Calculated properties

Within r2SCAN, NdTiNbO6 in P212121 is found to have a heat of formation of -3.4 eV per atom.

CaCr2Se4 in P2/m was studied in r2SCAN, where its heat of formation equals -1.2 eV per atom.

Na2NiP2 in Cmcm was studied in r2SCAN+rVV10, where its heat of formation equals -0.5 eV per atom.

Within r2SCAN+rVV10, Pb3O2(OH)2 in C2/c is found to have a heat of formation of -1.2 eV per atom.

Within r2SCAN, ScOsP in P-62m is found to have a heat of formation of -1.1 eV per atom.

Within r2SCAN+rVV10, Pd2GeSiSe2 in Pc is found to have a heat of formation of -0.5 eV per atom.

BeIn2F4 in P21/m was studied in r2SCAN, where its heat of formation equals -2.6 eV per atom.

Within r2SCAN+rVV10, plumbous chloride (PbCl2) in P-62m is found to have a heat of formation of -1.4 eV per atom. Experiment gives PbCl2 (Pnma) a formation enthalpy of -85.9 kcal/mol, or -1.24 eV/atom (single crystal, 298 K, emf).

ScMgP8 in C2 was studied in PBEsol, where its heat of formation equals -0.4 eV per atom.

Within PBEsol, Heusler LiPd2Ga in Fm-3m is found to have a heat of formation of -0.7 eV per atom.

Within r2SCAN, SrReCdH7 in Imm2 is found to have a heat of formation of -0.2 eV per atom.

MgPtSn in F-43m was studied in r2SCAN+rVV10, where its heat of formation equals -0.7 eV per atom.

zirconium monoboride (ZrB) in Cmcm was studied in r2SCAN, where its heat of formation equals -0.7 eV per atom.

Within r2SCAN, Mg6Hg5 in Ibam is found to have a heat of formation of -0.2 eV per atom.

KTaMoO6 in Cmm2 was studied in r2SCAN, where its heat of formation equals -2.5 eV per atom.

GaSbCl in P-3m1 was studied in r2SCAN+rVV10, where its heat of formation equals -0.6 eV per atom.

ZrNbGaC in P-6m2 was studied in r2SCAN, where its heat of formation equals -0.7 eV per atom.

TiTaCAs in P-3m1 was studied in r2SCAN, where its heat of formation equals -0.9 eV per atom.

CaGdFeH6 in F-43m was studied in r2SCAN, where its heat of formation equals -0.5 eV per atom.

Within r2SCAN+rVV10, lithium aluminium chloride (LiAlCl4) in I41/a is found to have a heat of formation of -1.9 eV per atom.

Within r2SCAN+rVV10, K3HgZn2Sb3 in Cmcm is found to have a heat of formation of -0.5 eV per atom.

Within PBE, Sr2YbPt2 in P-3m1 is found to have a heat of formation of -0.8 eV per atom.

Hg2SO3F2 in Pm was studied in r2SCAN+D4, where its heat of formation equals -1.3 eV per atom.

Pa2CS3 in Pccm was studied in r2SCAN+rVV10, where its heat of formation equals -1.5 eV per atom.

Within r2SCAN+rVV10, MoO3·H2O in Cmc21 (treated as non-magnetic) is found to have a heat of formation of -1.6 eV per atom. In the lab, H2MoO4 (P-1) shows a formation enthalpy of -256.9 kcal/mol (298 K, white form).

Within r2SCAN+rVV10, Hf2NF2 in P-3m1 is found to have a heat of formation of -2.5 eV per atom.

Within r2SCAN+rVV10, calcium metagermanate (CaGeO3) in C2/c is found to have a heat of formation of -2.5 eV per atom. When CaGeO3 (triclinic, P-1) is measured, the formation enthalpy is -1285.3 kJ/mol, or -2.6642 eV/atom (298 K).

Within r2SCAN, MgNi3In2 in P6/mmm is found to have a heat of formation of -0.2 eV per atom.

SrBeH4 in I41/amd was studied in r2SCAN+rVV10, where its heat of formation equals -0.5 eV per atom.

Within r2SCAN+rVV10, berlinite (aluminium orthophosphate) is found to have a heat of formation of -2.9 eV per atom. Experimentally, it has a formation enthalpy of -1733.4 kJ/mol (berlinite, 298.15 K).

InTeI in P21/c was studied in rev-vdW-DF2, where its heat of formation equals -0.4 eV per atom.

Within PBEsol, SrYS2 in R-3m is found to have a heat of formation of -2.2 eV per atom.